Simulation summary

With r²SCAN, we obtain for Ag2Au9In [P4/mmm] an interband part of Im ε(ω) at a photon energy of 0.5 eV of 81, an interband part of Im ε(ω) at a photon energy of 0.75 eV of 29, an interband part of Im ε(ω) at a photon energy of 1 eV of 14, an interband part of Im ε(ω) at a photon energy of 1.25 eV of 6.9, an interband part of Im ε(ω) at a photon energy of 1.5 eV of 4.4 and an interband part of Im ε(ω) at a photon energy of 2 eV of 2.7.

Calculations on tetragonal CoSe [P4/nmm] with r²SCAN+rVV10 yield an interband part of Im ε(ω) at a photon energy of 0.5 eV of 32, an interband part of Im ε(ω) at a photon energy of 0.75 eV of 16, an interband part of Im ε(ω) at a photon energy of 1 eV of 10, an interband part of Im ε(ω) at a photon energy of 1.25 eV of 16, an interband part of Im ε(ω) at a photon energy of 1.5 eV of 17 and an interband part of Im ε(ω) at a photon energy of 2 eV of 10.